Simulation summary

r²SCAN run on 4H-silicon carbide, Si-site Au, lowest-energy structure taken separately for each charge (remark: not checked against measurements) finished: trap level Et − Ev (+/0) = 0.34 eV, pressure coefficient of the (+1/0) transition level relative to the valence band maximum = 4 meV/GPa, rate of change with pressure of EC − ET for the (+1/0) level = -2 meV/GPa
ωB97M-V//ωB97X-D3(BJ) run on gas-phase dissociation n-C3F7I⁻ → n-C3F7 + I⁻, parent molecule: heptafluoro-1-iodopropane (remark: not checked against measurements) finished: energy change on dissociation at 0 K = 0.68 eV
PBEsol on rescaled r2SCAN geometries run on nickel disilicide [Fm-3m], freestanding 2.18 nm (111) film, 21 atomic planes, both surfaces ending in Si 0.78 Å above the adjacent Ni plane as cut finished: DOS at EF = 0.321 states/(eV atom)
r2SCAN+rVV10 run on Si(nPr)(OMe)3 adsorbed on amorphous Si3N4 with 4.3 NH2 and 4.3 NH per nm², coverage 0.43 per nm², intact (remark: not checked against measurements; one small patch, and a learned potential made the glass; the surface is metastable, as it has a lower form) finished: adsorption energy, defined as E(adsorbate/surface) − E(surface) − E(free adsorbate) = -0.88 eV